CdCl<sub>2</sub>·H<sub>2</sub>O (001) surface (space group C2/m) / HSE06, as a correction to r²SCAN+rVV10 (remark: about 1.2 eV less on a face of like energy) / HSE06-calculated ionization energy (IE) 8.85 eV / depth of the HSE06 conduction band edge below the vacuum level at the most stable surface 7.32 eV
YZr3N4 (space group P63/mmc), (10-11) surface / r2SCAN / surface formation energy 2.05 J/m²
C15 ZrZn2 (space group Fd-3m), (311) surface / r2SCAN / surface formation energy 1.70 J/m²
zinc aluminate spinel (space group Fd-3m) / r2SCAN / STH binding energy 0.22 eV / ε<sub>STH</sub> − ε<sub>VBM</sub> 0.99 eV
Zr<sub>3</sub>V<sub>2</sub>Si<sub>3</sub>C (space group P6<sub>3</sub>/mcm) / r2SCAN / magnetization M 0.00 μB/atom
RbCu<sub>2</sub>NbSe<sub>2</sub>S<sub>2</sub> (space group Ama2) / r²SCAN+rVV10 / calculated minimum direct band gap 1.84 eV
Ta8W7As4 (space group I4/mmm) / r2SCAN / E<sub>f</sub> -0.25 eV/atom
chalcopyrite cadmium silicon diarsenide (110) surface / the study of adsorption in HSE06 (starting from r²SCAN's structures) / energy of oxygen adsorption with the Heyd–Scuseria–Ernzerhof (HSE06) functional 0.24 eV / energy of sulfur adsorption with the Heyd–Scuseria–Ernzerhof (HSE06) functional -0.20 eV / difference in adsorption energies (O minus S) at the HSE06 level 0.44 eV
tetragonal barium metatitanate / HSE06 / magnetization M 0.00 μB/atom
NaBiS2 (space group P41212), neutral Bi vacancy / r2SCAN / vacancy-induced Δμ<sub>tot</sub> 1 μ_B
LaYI<sub>2</sub>Cl<sub>4</sub> (space group Amm2) / HSE06 / average volume per atom 33.3 Å³ per atom
Cs<sub>2</sub>Ni<sub>5</sub>Al<sub>2</sub>V<sub>2</sub>O<sub>14</sub> (space group P-1) / r²SCAN+U+rVV10 / average volume per atom 13.1 Å³ per atom